First-principles data

crystal	space group	system	functional	remark	result
InAlP2	#115	interstitial Cu, at the chemical-potential limit giving the lowest formation energy, Δμ(Cu) = 0 eV (elemental reference)	r²SCAN with HSE06 band edges	a lower state may be missing; not checked against measurements	formation energy E_f of the defect with charge +1 for a Fermi level at the top of the valence band -0.01 eV; formation energy E_f of the defect with charge -1 for a Fermi level at the top of the valence band 4.51 eV; formation energy ΔEf with the Fermi level at the center of the bandgap 1.12 eV
zinc-blende AlP	F-43m	Se on P's site, in the growth that favours it most, with chemical potentials relative to the elements of -1.68 eV for Se and -1.49 eV for P	r²SCAN with HSE06 band edges	not checked against measurements	formation energy E_f of the defect with charge +1 for a Fermi level at the top of the valence band -1.40 eV; formation energy ΔEf with the Fermi level at the center of the bandgap -0.26 eV
Ge4SeS3	#2	substitutional Sr impurity at the Ge site, chemically ordered alloy, 2i position with 3 sulfur neighbours averaging 2.44 Å away, growth most favourable to incorporation there, strontium and germanium chemical potentials of -4.66 and 0 eV with respect to their elemental values	r²SCAN+rVV10 with HSE06 band edges	not checked against measurements	formation energy E_f of the defect with charge 0 for a Fermi level at the top of the valence band 0.68 eV; formation energy ΔEf with the Fermi level at the center of the bandgap 0.68 eV
orthorhombic Sb2S3	-	substitutional Y impurity at the Sb site, 4c site, 5 S neighbors, mean distance 2.70 Å, chemical potentials giving the lowest formation energy: Δμ(Y) = -5.95 eV, Δμ(Sb) = -0.67 eV (elemental references)	r²SCAN+rVV10 with HSE06 band edges	not checked against measurements	formation energy E_f of the defect with charge -1 for a Fermi level at the top of the valence band 2.02 eV
ZnTe	#216	substitutional Sr impurity at the Zn site, growth conditions chosen to minimise the dopant's formation energy, chemical potentials of -2.98 eV (Sr) and 0 eV (Zn) referenced to the elements	r²SCAN+rVV10 with HSE06 band edges	not converged with the cell's size; not checked against measurements	formation energy E_f of the defect with charge 0 for a Fermi level at the top of the valence band 1.98 eV; formation energy ΔEf with the Fermi level at the center of the bandgap 1.98 eV
ferroelectric LiNbO3	#161	substitutional Fe impurity at the Li site, growth conditions chosen to minimise the dopant's formation energy, chemical potentials of 0 eV (Fe) and -2.33 eV (Li) referenced to the elements	r²SCAN with HSE06 band edges	the defect may not keep this charge in a larger cell; not checked against measurements	formation energy E_f of the defect with charge -3 for a Fermi level at the top of the valence band 15.61 eV
rhombohedral Bi2Se3	#166	substitutional K impurity at the Bi site, growth conditions chosen to minimise the dopant's formation energy, chemical potentials of -2.66 eV (K) and -1.09 eV (Bi) referenced to the elements	r²SCAN+rVV10 with HSE06 band edges	not checked against measurements	formation energy E_f of the defect with charge 0 for a Fermi level at the top of the valence band 1.55 eV; formation energy E_f of the defect with charge -2 for a Fermi level at the top of the valence band 1.73 eV; formation energy ΔEf with the Fermi level at the center of the bandgap 0.92 eV
GaAl3P4	P-43m	Ge on Al's site, an ordered alloy, in the growth that favours it most, with chemical potentials relative to the elements of 0 eV for Ge and -1.45 eV for Al	r²SCAN with HSE06 band edges	not checked against measurements	formation energy E_f of the defect with charge +1 for a Fermi level at the top of the valence band -1.17 eV; formation energy ΔEf with the Fermi level at the center of the bandgap -0.01 eV
MgZn3Se4	#215	substitutional Sb impurity at the Mg site, ordered alloy, at the chemical-potential limit that minimizes the defect formation energy, μ_Sb = 0 eV and μ_Mg = -2.46 eV referenced to the elements	r²SCAN with HSE06 band edges	not checked against measurements	formation energy E_f of the defect with charge +2 for a Fermi level at the top of the valence band -0.51 eV; formation energy E_f of the defect with charge +1 for a Fermi level at the top of the valence band 0.06 eV; formation energy E_f of the defect with charge 0 for a Fermi level at the top of the valence band 2.13 eV; formation energy E_f of the defect with charge -1 for a Fermi level at the top of the valence band 4.64 eV; formation energy ΔEf with the Fermi level at the center of the bandgap 1.37 eV
CuAu-ordered GaAlAs2	-	substitutional Mn impurity at the Al site, ordered alloy, at the chemical-potential limit that minimizes the defect formation energy, μ_Mn = -0.51 eV and μ_Al = -0.73 eV referenced to the elements	r²SCAN with HSE06 band edges	not checked against measurements	formation energy E_f of the defect with charge +1 for a Fermi level at the top of the valence band 1.06 eV; formation energy E_f of the defect with charge 0 for a Fermi level at the top of the valence band 1.22 eV; formation energy E_f of the defect with charge -1 for a Fermi level at the top of the valence band 1.55 eV; formation energy ΔEf with the Fermi level at the center of the bandgap 0.62 eV
alpha-As2Se3	-	substitutional W impurity at the As site, Wyckoff site 4e with 3 Se neighbors at an average distance of 2.43 Å, under the growth conditions most favorable to the defect, Δμ_W = -1.38 eV and Δμ_As = 0 eV relative to the elemental phases	r²SCAN+rVV10 with HSE06 band edges	a lower state may be missing; not checked against measurements	formation energy E_f of the defect with charge -3 for a Fermi level at the top of the valence band 8.45 eV; formation energy ΔEf with the Fermi level at the center of the bandgap 3.15 eV
c-BN	-	substitutional Pd impurity at the B site, each chemical potential set to the energy per atom of the pure element	HSE06	a hybrid suits this metal reservoir poorly; not checked against measurements	formation energy E_f of the defect with charge -2 for a Fermi level at the top of the valence band 19.58 eV; formation energy E_f of the defect with charge -3 for a Fermi level at the top of the valence band 25.14 eV
alpha-Ga2O3	#167	interstitial Pt, at the chemical-potential limit giving the lowest formation energy, Δμ(Pt) = 0 eV (elemental reference)	r²SCAN with HSE06 band edges	a lower state may be missing; an unsure finite-size correction; not checked against measurements	formation energy E_f of the defect with charge +3 for a Fermi level at the top of the valence band -1.65 eV
Pb2ZrTiO6	#160	substitutional Ru impurity at the Zr site, growth conditions chosen to minimise the dopant's formation energy, chemical potentials of 0 eV (Ru) and -7.58 eV (Zr) referenced to the elements	r²SCAN with HSE06 band edges	not checked against measurements	formation energy E_f of the defect with charge -2 for a Fermi level at the top of the valence band 4.90 eV; formation energy E_f of the defect with charge -4 for a Fermi level at the top of the valence band 12.62 eV; formation energy ΔEf with the Fermi level at the center of the bandgap 0.36 eV
galena (PbS)	-	interstitial W, at the chemical-potential limit giving the lowest formation energy, Δμ(W) = -0.07 eV (elemental reference)	r²SCAN+rVV10 with HSE06 band edges	a lower state may be missing; an unsure finite-size correction; not checked against measurements	formation energy E_f of the defect with charge +6 for a Fermi level at the top of the valence band 1.67 eV
Al8SbAs7	#216	substitutional Fe impurity at the Al site, ordered alloy, 16e Wyckoff site, As3Sb1 coordination, average bond length 2.49 Å, defect-favouring growth limit, μ_Fe = -0.07 eV and μ_Al = -0.54 eV referenced to the pure elements	r²SCAN with HSE06 band edges	not checked against measurements	formation energy E_f of the defect with charge 0 for a Fermi level at the top of the valence band 1.41 eV; formation energy E_f of the defect with charge -1 for a Fermi level at the top of the valence band 2.57 eV; formation energy E_f of the defect with charge -2 for a Fermi level at the top of the valence band 4.77 eV; formation energy ΔEf with the Fermi level at the center of the bandgap 1.41 eV
InAl7N8	#8	substitutional Li impurity at the Al site, ordered alloy, 2a site coordinated by 4 N at an average distance of 1.91 Å, Δμ_Li = -0.84 eV and Δμ_Al = -3.06 eV relative to the elemental phases	r²SCAN with HSE06 band edges + a polaron self-interaction correction	a lower state may be missing; not checked against measurements	formation energy E_f of the defect with charge -1 for a Fermi level at the top of the valence band 4.67 eV
GaAlSb2	#115	interstitial Li, alloy with ordered site occupancies, growth conditions best suited to forming the defect, μ_Li − μ_Li(elemental) = -0.88 eV	r²SCAN+rVV10 with HSE06 band edges	a lower state may be missing; not checked against measurements	formation energy E_f of the defect with charge +1 for a Fermi level at the top of the valence band -0.14 eV; formation energy ΔEf with the Fermi level at the center of the bandgap 0.41 eV
MgZn7Se8	#216	substitutional Re impurity at the Mg site, ordered alloy phase, chemical potential of rhenium set to 0 eV and of magnesium to 0 eV, measured from their elemental values	r²SCAN with HSE06 band edges	not checked against measurements	formation energy E_f of the defect with charge +3 for a Fermi level at the top of the valence band 3.21 eV; formation energy E_f of the defect with charge +2 for a Fermi level at the top of the valence band 3.41 eV; formation energy E_f of the defect with charge +1 for a Fermi level at the top of the valence band 4.10 eV; formation energy E_f of the defect with charge 0 for a Fermi level at the top of the valence band 5.95 eV; formation energy E_f of the defect with charge -1 for a Fermi level at the top of the valence band 8.91 eV; formation energy ΔEf with the Fermi level at the center of the bandgap 5.34 eV
luzonite Ga3AlAs4	P-43m	Er on Al's site, an ordered alloy, in the growth that favours it most, with chemical potentials relative to the elements of -2.62 eV for Er and -0.34 eV for Al	r²SCAN with HSE06 band edges	the guest's 4f shell is frozen; not checked against measurements	formation energy E_f of the defect with charge 0 for a Fermi level at the top of the valence band 2.22 eV; formation energy ΔEf with the Fermi level at the center of the bandgap 2.22 eV
CaF2	Fm-3m	interstitial Au, with the pure elements as reservoirs	HSE06	a lower state may be missing; the guest may have taken a host atom's site; not checked against measurements	formation energy E_f of the defect with charge +3 for a Fermi level at the top of the valence band -3.46 eV; formation energy E_f of the defect with charge +2 for a Fermi level at the top of the valence band -1.57 eV; formation energy E_f of the defect with charge -1 for a Fermi level at the top of the valence band 12.48 eV
Ga7AlAs8	#216	substitutional K impurity at the Al site, ordered alloy, at the chemical-potential limit that minimizes the defect formation energy, μ_K = -1.08 eV and μ_Al = -1.06 eV referenced to the elements	r²SCAN with HSE06 band edges + a polaron self-interaction correction	not converged with the cell's size; not checked against measurements	formation energy E_f of the defect with charge -1 for a Fermi level at the top of the valence band 4.29 eV; formation energy ΔEf with the Fermi level at the center of the bandgap 3.54 eV
α-quartz GeO2	-	interstitial Ni, at the chemical-potential limit giving the lowest formation energy, Δμ(Ni) = -0.22 eV (elemental reference)	r²SCAN with HSE06 band edges	a lower state may be missing; the defect may not keep this charge in a larger cell; an unsure finite-size correction; not checked against measurements	formation energy E_f of the defect with charge +4 for a Fermi level at the top of the valence band -4.05 eV
MgZnSe2	P-4m2	Mn on Zn's site, an ordered alloy, in the growth that favours it most, with chemical potentials relative to the elements of -1.79 eV for Mn and -1.46 eV for Zn	r²SCAN+rVV10 with HSE06 band edges	not converged with the cell's size; not checked against measurements	formation energy E_f of the defect with charge +1 for a Fermi level at the top of the valence band -0.14 eV
zinc-blende InSb	F-43m	Se on Sb's site, in the growth that favours it most, with chemical potentials relative to the elements of -1.31 eV for Se and -0.41 eV for Sb	r²SCAN+rVV10 with HSE06 band edges	an unsure finite-size correction; not checked against measurements	formation energy E_f of the defect with charge +1 for a Fermi level at the top of the valence band -0.02 eV; formation energy ΔEf with the Fermi level at the center of the bandgap 0.16 eV
ZrO2	P42/nmc	Mo on Zr's site, with the pure elements as reservoirs	HSE06	a hybrid suits this metal reservoir poorly; not checked against measurements	formation energy E_f of the defect with charge +2 for a Fermi level at the top of the valence band -0.13 eV
Al4Sb3As	#215	interstitial Pt, alloy with ordered site occupancies, growth conditions best suited to forming the defect, μ_Pt − μ_Pt(elemental) = -1.91 eV	r²SCAN+rVV10 with HSE06 band edges	a lower state may be missing; not checked against measurements	formation energy E_f of the defect with charge +1 for a Fermi level at the top of the valence band 2.44 eV; formation energy E_f of the defect with charge 0 for a Fermi level at the top of the valence band 2.63 eV; formation energy E_f of the defect with charge -1 for a Fermi level at the top of the valence band 4.10 eV; formation energy E_f of the defect with charge -2 for a Fermi level at the top of the valence band 5.52 eV; formation energy ΔEf with the Fermi level at the center of the bandgap 2.63 eV
rutile MgF2	-	substitutional Au impurity at the Mg site, growth conditions chosen to minimise the dopant's formation energy, chemical potentials of 0 eV (Au) and -8.31 eV (Mg) referenced to the elements	r²SCAN with HSE06 band edges	an unsure finite-size correction; not checked against measurements	formation energy E_f of the defect with charge +2 for a Fermi level at the top of the valence band -2.61 eV; formation energy E_f of the defect with charge -3 for a Fermi level at the top of the valence band 23.21 eV
MgZnO2	#26	substitutional La impurity at the Zn site, ordered alloy, at the chemical-potential limit that minimizes the defect formation energy, μ_La = -4.26 eV and μ_Zn = 0 eV referenced to the elements	r²SCAN with HSE06 band edges	the host itself is unstable; the chemical potentials are unsure; not converged with the cell's size; not checked against measurements	formation energy E_f of the defect with charge +1 for a Fermi level at the top of the valence band -1.49 eV; formation energy ΔEf with the Fermi level at the center of the bandgap 0.45 eV
α-SnO	-	interstitial Si, at the chemical-potential limit giving the lowest formation energy, Δμ(Si) = -3.29 eV (elemental reference)	r²SCAN+rVV10 with HSE06 band edges + a hydrogenic model with r²SCAN's band mass	an unsure finite-size correction; a lower state may be missing; not checked against measurements	formation energy E_f of the defect with charge +1 for a Fermi level at the top of the valence band 4.63 eV; formation energy E_f of the defect with charge 0 for a Fermi level at the top of the valence band 4.89 eV
zircon-type ZrSiO4	-	substitutional B impurity at the O site, growth conditions chosen to minimise the dopant's formation energy, chemical potentials of -0.16 eV (B) and -4.3 eV (O) referenced to the elements	r²SCAN with HSE06 band edges	not checked against measurements	formation energy E_f of the defect with charge -3 for a Fermi level at the top of the valence band 21.04 eV; formation energy ΔEf with the Fermi level at the center of the bandgap 3.22 eV
cubic Sc2O3	-	substitutional Br impurity at the O site, growth conditions chosen to minimise the dopant's formation energy, chemical potentials of -2.74 eV (Br) and -6.43 eV (O) referenced to the elements	r²SCAN with HSE06 band edges	an unsure finite-size correction; not checked against measurements	formation energy E_f of the defect with charge +5 for a Fermi level at the top of the valence band -2.99 eV; formation energy E_f of the defect with charge +4 for a Fermi level at the top of the valence band -2.63 eV